According to revPBE, the (001) surface of rock-salt HfN (Fm-3m) (9.1 Å film) has a density of states within about 0.2 eV of the Fermi level of 0.455 states/eV per atom.
At the PBEsol level, the (100) surface of WPtPd (Imm2) (5.5 Å film) shows a density of states within about 0.2 eV of the Fermi level of 0.531 states/eV per atom.
According to optB88-vdW, GaAlNAs (P3m1) has a density of states within about 0.2 eV of the Fermi level of 0.146 states/eV per atom.
According to PBE, VMo4(010) (Fmmm) (4.4 Å film) has a density of states within about 0.2 eV of the Fermi level of 1.125 states/eV per atom.
At the PBE+D3 level, CaGa3Si (I4mm) shows a density of states within about 0.2 eV of the Fermi level of 0.273 states/eV per atom.
According to PBE, rock-salt TiN(001) (4.2 Å film) has a density of states within about 0.2 eV of the Fermi level of 0.529 states/eV per atom.
At the PBEsol level, CoCdAs (P4/nmm) shows a density of states within about 0.2 eV of the Fermi level of 0.566 states/eV per atom, a spin polarisation near the Fermi level of -12.34 %, a largest spin moment on one atom of 0.736 μB, a shear modulus (Hill average) of 36.86 GPa, a Young's modulus (Hill average) of 99.31 GPa and an elastic constant C11 of 161.2 GPa.
According to PW91, MoCo2B4 (Immm) has a density of states within about 0.2 eV of the Fermi level of 0.276 states/eV per atom.
At the PBE level, B1 InSe(110) (4.2 Å film) shows a density of states within about 0.2 eV of the Fermi level of 0.513 states/eV per atom.
According to PBE, a (100)-oriented film of Cu3Si (about 7 Å thick) has a density of states within about 0.2 eV of the Fermi level of 0.261 states/eV per atom.
At the r2SCAN level, the (100) surface of ε-Ti2N (P42/mnm) (9.9 Å film) shows a density of states within about 0.2 eV of the Fermi level of 0.903 states/eV per atom.
At the PBEsol level, a (001) film of Y2Al3As2 (about 14 Å thick (on the ordered crystal's own axes), with Bi for the outermost As) shows a density of states within about 0.2 eV of the Fermi level of 0.350 states/eV per atom.
At the PBE level, a (0001)-oriented film of Ir2Ni (about 13 Å thick ({111} on the underlying cubic axes), with Ru for the outermost Ir) (remark: doubtful) shows a density of states within about 0.2 eV of the Fermi level of 1.560 states/eV per atom and a largest spin moment on one atom of 0.185 μB.
According to LDA, A7 Sb(10-11) (7.2 Å film) has a density of states within about 0.2 eV of the Fermi level of 0.122 states/eV per atom.
At the optB88-vdW level, the (11-20) surface of AuNiSb2 (P-3m1) (8.4 Å film) (remark: doubtful) shows a density of states within about 0.2 eV of the Fermi level of 0.499 states/eV per atom.
At the PBE level, a (111) film of Ag3In (about 10 Å thick, with Li for the outermost Ag) shows a density of states within about 0.2 eV of the Fermi level of 0.585 states/eV per atom.
At the PBEsol level, MnP-type NiSi(001) (Pnma) (5.6 Å film) shows a density of states within about 0.2 eV of the Fermi level of 0.652 states/eV per atom.
According to PBE+D3(BJ), Bi-I(11-20) (13.7 Å film) has a density of states within about 0.2 eV of the Fermi level of 0.312 states/eV per atom.
According to LDA, Co3Al4(010) (Cm) (6.8 Å film) has a density of states within about 0.2 eV of the Fermi level of 1.075 states/eV per atom.
At the PBE level, CuAl3 (P-3m1) shows a density of states within about 0.2 eV of the Fermi level of 0.326 states/eV per atom and a mean Fermi velocity of 10.05 10⁵ m/s.
According to PBEsol, η-AuSn4(001) (Ccce) (6.6 Å film) has a density of states within about 0.2 eV of the Fermi level of 0.385 states/eV per atom.
At the PBE level, a (11-20)-oriented film of CoNiGeSi3 (about 8 Å thick, with Pd for the outermost Co) shows a density of states within about 0.2 eV of the Fermi level of 0.239 states/eV per atom.
According to PBEsol, PdNiSi2 (P21/m) has a density of states within about 0.2 eV of the Fermi level of 0.309 states/eV per atom.
At the LDA level, NiCuAl(100) (I4mm) (4.4 Å film) (remark: doubtful) shows a density of states within about 0.2 eV of the Fermi level of 0.545 states/eV per atom.